Simulation summary

Q: What does r²SCAN give for a freestanding 0.95-nm-diameter nanowire oriented along the [2-1-10] direction of IrAl3 (No. 194) (periodic Al15Ir5 cell of 20 atoms, current parallel to the wire at 300 K, weighted by atomic-sphere projections) (remark: another spin state competes)?
A: The proportion of the total ballistic conductance G_bal on atoms with reduced coordination is 83.0 %.

Q: What does r²SCAN give for a free-standing 1.24 nm thick (111) film of TiSi2 (Fddd) (with a the shortest axis and c the longest, 20 atomic layers, both faces Si-terminated and cut 0.28 Å above the next Si layer, with 4.4 O atoms/nm² adsorbed in an ordered layer on the top face, 300 K, current along [1-10], by projection on atomic spheres) (remark: partly reconstructed from the ideal cut)?
A: The fraction of the ballistic conductance carried by layer 18 from the top (Si) is 2.8 %, the fraction of the ballistic conductance carried by layer 19 from the top (Si) is 3.4 % and the fraction of the ballistic conductance carried by layer 20 from the top (Si) is 2.5 %.

Q: What does r²SCAN give for an isolated 0.49 nm thick (0001) slab of ditantalum nitride (No. 164) (atomic layers: 3, termination: Ta on N (both surfaces), as-cut outer layer spacing: 1.26 Å, temperature: 300 K, current direction: [11-20], projection: atomic spheres)?
A: The fraction of the ballistic conductance carried by layer 1 from the top (Ta) is 44.6 % and the fraction of the ballistic conductance carried by layer 2 from the top (N) is 10.7 %.